First-principles data

Formula; Space group; Case; Theory; Remark; Result
HfB2 (hafnium diboride); P6/mmm, no. 191; solute Cr atoms, rich limits set by the pure elements or spontaneous vacancies, ignoring other compounds; PBEsol on r2SCAN geometries; "the same calculation in r2SCAN missed its lab check; may not be converged with the cell's size; this route is in doubt"; "equilibrium Ea for Hf-vacancy-assisted diffusion from the ground-state site, Hf-rich 10.53 eV; equilibrium activation energy for diffusion by the Hf vacancy mechanism, relative to its most stable site (B-rich limit) 7.30 eV"
interfacial diffusion of N at the Rh(111)/α-quartz SiO2(0001) coincidence interface with O termination; -; matched at 13:4 surface cells, rotated by 13.9°, SiO2 strained by -1.5% and -1.5%; PBEsol; "the same calculation in r2SCAN missed its lab check; an idealized interface; some host atoms leave their sites in the lowest form"; interstitial N energy relative to the most stable N site there 0.00 eV
zircon (ZrSiO4); -; F_O–Al_Si complex, charge -1, spin 1/2, about Cs symmetry, nucleus: O with 1 Si at 1.61 Å and 2 Zr at 2.16 to 2.19 Å, 2.16 Å from the atom with the most spin; HSE06; the sign means little, as η is near 1; "quadrupolar coupling constant χ of oxygen-17 -2.81 MHz; ηQ 0.95"
hydroxylated bixbyite In2O3(111), with 3.4 bridging OH per nm²; -; "C atom (in C4H13N2OSn; bonded to 3 H and N; one of 4 alike) of the adsorbed product of the step O-Sn(NMe2)3* + H2O → O-Sn(NMe2)2(OH)* + HNMe2 (earlier: Sn(NMe2)4 binds at O-H and loses NMe2 as HNMe2), coverage 0.56 per nm²"; r2SCAN+rVV10; the product may have lower forms; "shortest C–H bond 1.09 angstrom; max. C-H bond distance 1.10 angstrom; C–N bond length 1.47 angstrom; height relative to the topmost heavy atom of the surface before adsorption 2.0 angstrom"